DFT results

When Rb_Cs in cesium palladium mercury chloride (Cs2PdHgCl6) [I4/mmm, no. 139] (1-in-6 replacement) is calculated with r²SCAN, the cell parameter a is 7.476 Å, the c-axis lattice parameter is 10.73 Å, the average distance from the dopant site to its 12 nearest neighbors is 3.750 Å and the relative change in volume per atom is -0.658 %.

When the (110) surface of FeCo2Pt5Ni2 [P2/m] (9.2 Å film) is calculated with HSE06, the calculated bandgap energy is 0.0 eV.

When Vac_La^0 in ordered LaCuGe0.5Sn0.5 [P-6m2, no. 187] (24-atom simulation cell) is calculated with HISS (remark: doubtful), the density of states within about 0.4 eV of the Fermi energy is 0.374 states/eV per atom.

We ran HSE06 on the (110) surface of AuAgIn [I4mm] (6.7 Å film) (remark: doubtful) and found that its electron work function is 4.2 eV.

We ran r²SCAN on the (100) surface plane of Sc5SiTe4 [I4/m, no. 87] (18.2 Å slab) and found that its avg. NN distance r_NN is 2.743 Å, its film thickness measured between the outermost atomic centers is 17.98 Å and its minimum interatomic distance is 2.596 Å.

When an atomically thin sheet of HfSbSe4 [C2/m, no. 12] (thickness of 4 layers) is calculated with r2SCAN+D3(BJ), the cleavage energy E_cl is 0.3 J m-2.

We ran PBEsol on a neutral Xe interstitial in HfMoO4 [I41/amd] (24-atom cell, from the pure elements) and found that its ΔE_f is 9.9 eV.

When D03 Fe3Ga is calculated with LDA (VWN), the max. atomic spin moment m_s is 2.359 Bohr magnetons. Experimentally, it has an ordered moment of 2.18 μB (for Fe, 298 K, site D).

When I_i^0 in RbFeO6I [P312, no. 149] (27-atom simulation cell) is calculated with r²SCAN, the largest displacement magnitude among host-lattice atoms is 0.433 Å.

When Au_Sb^0 (site 3 of 3) in lanthanum rhodium gold antimonide (La2Rh3AuSb4) [P-4m2, no. 115] (30-atom simulation cell) is calculated with HISS, the density of states within about 0.4 eV of the Fermi energy is 0.352 states/eV per atom.

When Ga4Al2As3P3 [C2] is calculated with PBEsol, the avg. distance from P to its 4 NNs is 2.369 Å and the avg. distance from As to its 4 NNs is 2.443 Å.

We ran PBEsol on Bi_Ge in Zr3Ti3Ge2Si [P31m, no. 157] (1-in-12 replacement) and found that its energy of substitution is 1.3 eV.

When the Pd-Ag-Sn compound Pd12AgSn3 [P4/mmm, no. 123] is calculated with HSE06, the density of states within about 0.4 eV of the Fermi energy is 0.455 states/eV per atom.

When the (100) surface of Co2Pt3Ni4 [C2/m] (10.4 Å film) is calculated with PBEsol, the electron work function is 4.8 eV.

When strontium tungsten sulfide (SrW2S6) [C2/m, no. 12] is calculated with PBEsol (remark: doubtful), the directionally averaged hole effective mass (harmonic mean) is 0.575 m₀.

We ran HSE06 on the (110) surface plane of Hf-Co-Pd compound Hf5Co4Pd [P4/mmm, no. 123] (8.8 Å slab) (remark: doubtful: it includes the strain energy of another functional's geometry) and found that its surface formation energy is 2.1 J m-2.

We ran r²SCAN on Bi_Se in Hf2N2Se [Immm, no. 71] (1-in-5 replacement) and found that its calculated electronic gap between occupied and empty levels is 0.621 eV.

We ran r2SCAN+rVV10 on O_i^0 in barium manganese platinum oxide (BaMnPtO6) [P312, no. 149] (27-atom simulation cell) and found that its total magnetic moment per cell is 5 Bohr magnetons and its max. atomic spin moment m_s is 2.372 Bohr magnetons.

When Ga_Zn (site 1 of 4) in Ta-Mo-Zn compound Ta3MoZn8 [P3m1, no. 156] (1-in-24 replacement) is calculated with BEEF-vdW (remark: doubtful: it includes the strain energy of another functional's geometry), the energy of substitution is -0.3 eV.

When the (100) surface plane of BaVAs2O8 [C2/m, no. 12] (12.3 Å slab) is calculated with PBEsol, the surface formation energy is 0.5 J m-2.

When the (010) surface of NaO [Immm] (9.7 Å film) is calculated with CHGNet 0.3.0 (machine-learned potential), the surface formation energy is 0.3 J m-2.

We ran HSE06 on a thin (001)-oriented layer of yttrium platinum silicide (Y2PtSi) (thickness: approx. 7 Å, indexing: ordered cell) (remark: doubtful) and found that its density of states within about 0.2 eV of the Fermi energy is 0.236 states/eV per atom.

When hafnium selenide (Hf2Se3) [Cc, no. 9] is calculated with r²SCAN, the density of states within about 0.4 eV of the Fermi energy is 0.425 states/eV per atom.

When Au_Ru in Ba-Ru-Ir-Ga compound Ba2RuIrGa6 [Fm-3m, no. 225] (1-in-4 replacement) is calculated with r²SCAN, the density of states within about 0.4 eV of the Fermi energy is 0.350 states/eV per atom.

We ran N12 on the (0001) surface of Mg3Hf3Zr [P63/m] (12.3 Å film) and found that its density of states within about 0.2 eV of the Fermi energy is 0.998 states/eV per atom.

We ran LDA on the (010) surface plane of ordered CaGa1.5Al0.5 [Cm, no. 8] (4.5 Å slab) and found that its electron work function is 3.8 eV.

When Pb_Ru in ruthenium thallium fluoride (RuTlF6) [R-3, no. 148] (1-in-4 replacement) is calculated with r²SCAN, the cell parameter a is 5.487 Å, the c-axis lattice parameter is 15.88 Å, the average distance from the dopant site to its 6 nearest neighbors is 2.080 Å and the relative change in volume per atom is 1.276 %.

We ran r²SCAN on Vac_Al^0 in calcium aluminum fluoride (CaAlF6) [Fm-3m, no. 225] (32-atom supercell, elemental reference states) and found that its ΔE_f is 21.1 eV.

We ran PBEsol on the (001) surface of Ta2MoO6 [P42/mnm] (4.3 Å film) and found that its surface formation energy is 2.2 J m-2.

When Sc3HfTiN4 [C2/m] is calculated with GAM (remark: doubtful: it includes the strain energy of another functional's geometry), the ΔH_mix relative to Sc3Hf2N4 (R-3m) and Sc3Ti2N4 (R-3m) is 2.941 meV atom⁻¹.

When a (10-10) film of HfNbCSn (about 8 Å thick, with Pb for the outermost Sn) is calculated with HSE06, the electron work function is 3.7 eV.

We ran PBEsol on palladium germanide (Pd2Ge3) [Pnma, no. 62] and found that its bulk elastic modulus is 119 GPa.